First-principles data

Task: estimate the r²SCAN with HSE06 band edges result for a P dopant on a Zn site (PZn) in Zn7MgSe8 (F-43m, cubic) (ordered alloy, 24g, Se×4 at 2.46 Å on average) (remark: such peaks were too low in GaN).
Answer: emission maximum assuming radiative hole capture by a center of charge 0 0.77 eV

Q: What does r²SCAN with HSE06 band edges give for a S dopant on an O site (SO) in ZrSiO4 (I41/amd, tetragonal) (remark: such peaks were too low in GaN)?
A: The peak photon energy emitted if electron capture by the +2 charge state is radiative is 2.01 eV.

Task: estimate the r²SCAN with HSE06 band edges + a polaron self-interaction correction result for a Na dopant on a Zn site (NaZn) in Zn3MgSe4 (P-43m, cubic) (atomically ordered alloy) (remark: such peaks were too low in GaN; this method missed its lab check on levels).
Answer: peak photon energy emitted if electron capture by the 0 charge state is radiative 1.78 eV

Task: estimate the r²SCAN with HSE06 band edges + a polaron self-interaction correction result for a K dopant on a Ga site (KGa) in Al3GaP4 (P-43m, cubic) (atomically ordered alloy) (remark: a charge may not be stable; such peaks were too low in GaN).
Answer: peak photon energy emitted if electron capture by the -1 charge state is radiative 0.65 eV

Task: estimate the r²SCAN with HSE06 band edges result for a Re dopant on an Al site (ReAl) in YAG (Al5Y3O12) (Wyckoff 16a site, 6-fold coordinated by O, mean neighbour distance 1.92 Å) (remark: such peaks were too low in GaN).
Answer: peak photon energy emitted if electron capture by the +2 charge state is radiative 3.09 eV

Task: estimate the r²SCAN with HSE06 band edges + a polaron self-interaction correction result for an Ag dopant on a Pb site (AgPb) in TiZrPb2O6 (R3m, rhombohedral) (Wyckoff 3a site, 9-fold coordinated by O, mean neighbour distance 2.77 Å) (remark: a charge may not be stable; such peaks were too low in GaN; this method missed its lab check on levels).
Answer: peak photon energy emitted if electron capture by the 0 charge state is radiative 1.93 eV

Q: What does r²SCAN with HSE06 band edges give for an interstitial Mo atom (Mo_i) in Al7BN8 (Cm, monoclinic) (atomically ordered alloy) (remark: a lower state may be missing; such peaks were too low in GaN)?
A: The peak photon energy emitted if electron capture by the +1 charge state is radiative is 1.98 eV.

Task: estimate the r²SCAN with HSE06 band edges result for an interstitial Co atom (Co_i) in hexagonal La2O3 (P-3m1, trigonal) (remark: a lower state may be missing; such peaks were too low in GaN).
Answer: peak photon energy emitted if electron capture by the +2 charge state is radiative 2.21 eV

Q: What does r²SCAN with HSE06 band edges + a polaron self-interaction correction give for a K dopant on a Hf site (KHf) in ZrHfO4 (P21, monoclinic) (atomically ordered alloy) (remark: a charge may not be stable; such peaks were too low in GaN)?
A: The peak photon energy emitted if electron capture by the -2 charge state is radiative is 2.63 eV.

Q: What does r²SCAN with HSE06 band edges give for a Cr dopant on an In site (CrIn) in AlInP2 (P-4m2, tetragonal) (remark: such peaks were too low in GaN; this method missed its lab check on levels)?
A: The emission maximum assuming radiative hole capture by a center of charge -1 is 1.12 eV.

Task: estimate the r²SCAN with HSE06 band edges + a polaron self-interaction correction result for a Li dopant on an Al site (LiAl) in Al7GaN8 (Cm, monoclinic) (ordered compound, not a random alloy, Wyckoff site 2a, 4 × N at d_avg = 1.90 Å) (remark: a lower state may be missing; such peaks were too low in GaN).
Answer: peak photon energy emitted if electron capture by the -1 charge state is radiative 2.36 eV

Q: What does r²SCAN with HSE06 band edges give for Pd on Ge's site in rutile GeO2 (P42/mnm) (remark: such peaks were too low in GaN)?
A: The emission maximum assuming radiative hole capture by a center of charge -1 is 2.36 eV.

Task: estimate the r²SCAN+rVV10 with HSE06 band edges result for an interstitial Co atom (Co_i) in tellurobismuthite (Bi2Te3) (remark: a lower state may be missing; a charge may not be stable; such peaks were too low in GaN; this method missed its lab check on levels).
Answer: peak photon energy emitted if electron capture by the +2 charge state is radiative 0.33 eV

Task: estimate the r²SCAN with HSE06 band edges result for interstitial Pd in ferroelectric LiTaO3 (R3c) (remark: a lower state may be missing; a charge may not be stable; the guest may have taken a host atom's site; such peaks were too low in GaN).
Answer: peak photon energy emitted if electron capture by the +3 charge state is radiative 1.72 eV

Task: estimate the r²SCAN+rVV10 with HSE06 band edges result for a Bi dopant on a S site (BiS) in 1T-HfS2 (P-3m1, trigonal) (remark: a charge may not be stable; such peaks were too low in GaN; this method missed its lab check on levels).
Answer: emission maximum assuming radiative hole capture by a center of charge -1 0.93 eV

Q: What does r²SCAN with HSE06 band edges give for Ir on C's site in Si2CN4 (Aea2) (remark: such peaks were too low in GaN)?
A: The peak photon energy emitted if electron capture by the 0 charge state is radiative is 2.39 eV.

Task: estimate the r²SCAN with HSE06 band edges result for a Pd dopant on an Al site (PdAl) in rhombohedral perovskite AlLaO3 (remark: such peaks were too low in GaN).
Answer: emission maximum assuming radiative hole capture by a center of charge 0 1.69 eV

Task: estimate the r²SCAN with HSE06 band edges result for an interstitial Ni atom (Ni_i) in Zn4SeS3 (P-43m, cubic) (atomically ordered alloy) (remark: a lower state may be missing; such peaks were too low in GaN).
Answer: emission maximum assuming radiative hole capture by a center of charge 0 1.18 eV

Q: What does r²SCAN+rVV10 with HSE06 band edges give for an Ir dopant on a Ga site (IrGa) in cubic GaSb (remark: an unsure finite-size correction; such peaks were too low in GaN)?
A: The emission maximum assuming radiative hole capture by a center of charge -1 is 0.53 eV.

Q: What does r²SCAN with HSE06 band edges give for an interstitial Pt atom (Pt_i) in alpha-Ga2O3 (remark: a lower state may be missing; an unsure finite-size correction; a charge may not be stable; the guest may have taken a host atom's site; such peaks were too low in GaN)?
A: The emission maximum assuming radiative hole capture by a center of charge +3 is 0.90 eV.

Q: What does r²SCAN with HSE06 band edges give for an interstitial Ni atom (Ni_i) in C-type Dy2O3 (remark: a lower state may be missing; such peaks were too low in GaN)?
A: The emission maximum assuming radiative hole capture by a center of charge +1 is 1.14 eV.

Q: What does r²SCAN with HSE06 band edges give for an interstitial N atom (N_i) in ZrPbO3 (Pbam, orthorhombic) (remark: a lower state may be missing; such peaks were too low in GaN)?
A: The peak photon energy emitted if electron capture by the 0 charge state is radiative is 0.98 eV.

Task: estimate the r²SCAN+rVV10 with HSE06 band edges result for a Pd dopant on a Mo site (PdMo) in 2H-MoSe2 (P63/mmc, hexagonal) (remark: such peaks were too low in GaN).
Answer: peak photon energy emitted if electron capture by the 0 charge state is radiative 0.61 eV

Q: What does r²SCAN+rVV10 with HSE06 band edges give for a Sb dopant on a Cd site (SbCd) in CdMg3Te4 (P-43m, cubic) (atomically ordered alloy) (remark: such peaks were too low in GaN)?
A: The emission maximum assuming radiative hole capture by a center of charge 0 is 0.90 eV.